Simulation summary

Formula; Symmetry; Method; Result
CaAl₂O(BO₃)₂; R3̄c, No. 167; r²SCAN; "mean phonon frequency ⟨ω⟩ for Ca atoms 213 cm⁻¹; mean phonon frequency ⟨ω⟩ for Al atoms 485 cm⁻¹; mean phonon frequency ⟨ω⟩ for B atoms 918 cm⁻¹; mean phonon frequency ⟨ω⟩ for O atoms 513 cm⁻¹"
Sr₂P₂S₆; P2₁/c, No. 14; r²SCAN; "mean phonon frequency ⟨ω⟩ for Sr atoms 100 cm⁻¹; mean phonon frequency ⟨ω⟩ for P atoms 420 cm⁻¹; mean phonon frequency ⟨ω⟩ for S atoms 237 cm⁻¹"
Mg3BiSb; P3m1; r2SCAN+rVV10; "mean phonon frequency ⟨ω⟩ for Mg atoms 188 cm⁻¹; mean phonon frequency ⟨ω⟩ for Bi atoms 69 cm⁻¹; mean phonon frequency ⟨ω⟩ for Sb atoms 97 cm⁻¹"
Ag2RuF8; C2/m; r²SCAN; "phonon band center 248 cm⁻¹; ΘD from the first moment of the phonon DOS 476 K; largest phonon band gap 167 cm⁻¹; E_ZPE 46.1 meV atom⁻¹; mass-specific isochoric heat capacity at 298 K 0.501 J/(g K)"